pristine W(110), one impact of a neutral 50 eV Ar atom, incident at 55° from the normal, on a line that passes 1.26 Å from W at the top and 1.01 Å from W at the top, slab at 0 K, depths below the host's highest atom, negative above it by r2SCAN molecular dynamics (remark: one trajectory, not a mean) -> instantaneous separation r between the projectile and its nearest neighbour at 74.8 fs 4.61 angstrom
single layer of MoS2, one impact of a neutral 25 eV Xe atom, incident along the normal, aimed at a point 0.1 Å from the highest Mo atom, on a line that passes 1.77 Å from S at the top and 1.80 Å from S at the top, slab at 0 K, depths below the host's highest atom, negative above it by r2SCAN molecular dynamics (remark: one trajectory, not a mean) -> instantaneous separation r between the projectile and its nearest neighbour at 1.3 fs 4.12 angstrom, instantaneous separation r between the projectile and its nearest neighbour at 11.6 fs 3.57 angstrom, instantaneous separation r between the projectile and its nearest neighbour at 22.4 fs 3.03 angstrom, instantaneous separation r between the projectile and its nearest neighbour at 33.5 fs 2.58 angstrom, instantaneous separation r between the projectile and its nearest neighbour at 46.4 fs 2.35 angstrom, instantaneous separation r between the projectile and its nearest neighbour at 69.2 fs 2.24 angstrom
pristine Mo(110), one impact of a neutral 50 eV Ar atom, incident along the normal, aimed at a point 0.1 Å from the highest Mo atom, on a line that passes 0.10 Å from Mo at the top and 1.47 Å from Mo 2.1 Å below the top, slab at 0 K, depths below the host's highest atom, negative above it by r2SCAN molecular dynamics (remark: one trajectory, not a mean) -> instantaneous separation r between the projectile and its nearest neighbour at 0.8 fs 4.17 angstrom, instantaneous separation r between the projectile and its nearest neighbour at 5 fs 3.52 angstrom, instantaneous separation r between the projectile and its nearest neighbour at 9.2 fs 2.87 angstrom, instantaneous separation r between the projectile and its nearest neighbour at 13.4 fs 2.22 angstrom, instantaneous separation r between the projectile and its nearest neighbour at 17.8 fs 1.59 angstrom, instantaneous separation r between the projectile and its nearest neighbour at 21.9 fs 1.34 angstrom
free monolayer of h-BN, one impact of a neutral 15 eV Ar atom, incident along the normal, on a line that passes 0.71 Å from B at the top and 0.73 Å from N at the top, slab at 0 K, depths below the host's highest atom, negative above it by r2SCAN molecular dynamics (remark: one trajectory, not a mean) -> instantaneous separation r between the projectile and its nearest neighbour at 95.3 fs 2.84 angstrom, instantaneous separation r between the projectile and its nearest neighbour at 122.4 fs 3.91 angstrom